DFT results

With transition-state theory on r2SCAN+rVV10 with PBEsol's prefactor, we obtain for an individual Ta atom on the (100) surface of Mo (remark: this method missed its lab check on barriers; the slab's magnetism may be an artefact) a rate per path of hopping in the easiest direction (25 °C) of 1.4e-08 s⁻¹, a rate per path of hopping in the easiest direction (100 °C) of 0.00016 s⁻¹, a rate per path of hopping in the easiest direction (250 °C) of 7.4 s⁻¹ and a rate per path of hopping in the easiest direction (400 °C) of 2800 s⁻¹.
With transition-state theory on rev-vdW-DF2 with r2SCAN+rVV10's prefactor, we obtain for a single Al adatom supported on a WS$_{2}$ monolayer sheet (remark: the same calculation in r2SCAN+rVV10 missed its lab check on barriers) a rate per path of hopping in the easiest direction (25 °C) of 7.8e+09 s⁻¹, a rate per path of hopping in the easiest direction (100 °C) of 2.7e+10 s⁻¹ and a rate per path of hopping in the easiest direction (250 °C) of 1.1e+11 s⁻¹.